Simulation summary

cesium rhodium phosphide (CsRh2P2) (space group I4/mmm, #139) by r2SCAN → density 5.96 g/cm³, cohesive energy 4.54 eV/atom, states at Fermi level 0.27 per eV per atom